Calculated properties

ScYN2 (space group P3m1); WC; hole effective mass (harmonic mean over directions) 0.437 m_0
HfSn2SiO8 (space group Cmmm), -1.5% biaxial strain in the (001) plane; PBE; hole effective mass (harmonic mean over directions) 1.901 m_0; strain-induced change in total energy 5.457 meV/atom; average in-plane stress (tensile positive) -5.253 GPa
gallium vanadate (space group #113); PBEsol (remark: doubtful); hole effective mass (harmonic mean over directions) 3.070 m_0
lanthanum scandate (space group #156); LDA; hole effective mass (harmonic mean over directions) 2.048 m_0
Mg₂PbZn₃Te₆ (space group #156); PBEsol; hole effective mass (harmonic mean over directions) 0.498 m_0
CaCrCl₅ (space group #15); PBE (remark: doubtful); hole effective mass (harmonic mean over directions) 3.069 m_0
Si₂GeO₆ (space group #21), -1% biaxial strain in the (010) plane; r²SCAN (remark: doubtful); hole effective mass (harmonic mean over directions) 2.861 m_0
lanthanum yttrium oxide (space group #167), at 3 GPa; PBEsol; hole effective mass (harmonic mean over directions) 0.922 m_0
GaBNP (space group #187), +1% biaxial strain in the (0001) plane; PBE+D3(BJ); hole effective mass (harmonic mean over directions) 0.257 m_0; strain-induced change in total energy 5.047 meV/atom; average in-plane stress (tensile positive) 5.203 GPa
BiSbSeTe₂, sheet, +1.5% uniaxial strain in its plane, at right angles to a shortest lattice vector; PBEsol (remark: doubtful); hole effective mass (harmonic mean over directions) 0.476 m_0
beta-tridymite silica (space group #194), -3% biaxial strain in the (11-20) plane, other dimensions held; PBE+D4 (remark: doubtful); hole effective mass (harmonic mean over directions) 1.488 m_0
TiSi₃O₈ (space group #160); PBEsol; hole effective mass (harmonic mean over directions) 1.496 m_0